First-principles data

Ba3OsN3 (P63/m)
functional: r2SCAN+rVV10
density-of-states mass of the electrons: 4.45 mₑ
density-of-states mass of the holes: 6.00 mₑ
electrons' least distance to the next band, among the states near their edge: 0.04 eV
electron mass in the lightest direction: 0.69 mₑ
electron mass in the heaviest direction: 4.29 mₑ
distance from the electrons' edge to the other spin's: 0.00 eV

Cu16ScIn7Al8Se16S16 (P1)
functional: r2SCANh
volume: 21.3 Å³/atom

rhombohedral Ba₃Co₁₀O₁₇ (R3̄m, #166)
functional: DFT-r2SCAN
density: 6.35 g/cm³
energy above competing phases: 14 meV/atom
cohesive energy: 5.06 eV/atom
states at Fermi level: 0.25 per eV per atom

La3Ga5HfO14 (P321)
functional: DFT-r2SCAN
bulk modulus: 136 GPa

tetragonal Ag₂CuAsTe₄ (I4̄, #82)
functional: r2SCAN+rVV10
magnetic moment: 0.00 μB/atom

CsBa2Nb3O10 (P4/mmm)
functional: DFT-HSE06
computed least direct gap: 3.20 eV

monoclinic Na₃ReN₃ (P2₁/c, #14)
functional: DFT-r2SCAN
magnetic moment: 0.00 μB/atom

tetragonal Na₂HgO₂ (I4/mmm, #139)
functional: DFT-HSE06
computed least direct gap: 3.15 eV
computed band gap with spin-orbit coupling: 3.00 eV
density: 5.92 g/cm³
energy above competing phases: -134 meV/atom

cubic ZrRh₂Cu (Fm3̄m, #225), ISPIN = 1
functional: r2SCAN+rVV10
computed band gap: 0.00 eV

rhombohedral K₂Sn(SeO₄)₂ (R3̄m, #166)
functional: DFT-r2SCAN
bulk modulus: 46 GPa

tetragonal HoFe₂Ge₂ (I4/mmm, #139)
functional: DFT-r2SCAN
density: 8.49 g/cm³
energy above competing phases: -32 meV/atom
states at Fermi level: 0.31 per eV per atom

spinel Mg₂GeO₄
functional: r2SCAN+rVV10
computed band gap: 4.14 eV
expt.: Mg2GeO4 (spinel, Fd-3m): optical gap = 5.1 eV (film, spectroscopic ellipsometry)

orthorhombic Mg₂VO₄Br (Pbcm, #57)
functional: DD-r2SCANH with spin-orbit coupling
computed band gap: 5.39 eV

trigonal BaSb₂O₆ (P3̄1m, #162)
functional: r2SCAN+rVV10
shear modulus: 44 GPa
Young's modulus: 116 GPa

monoclinic La₂Pd₂Ge (C2/c, #15)
functional: DFT-r2SCAN
bulk modulus: 88 GPa

orthorhombic La₃InGe (Fmm2, #42)
functional: DFT-r2SCAN
formation energy: -0.74 eV/atom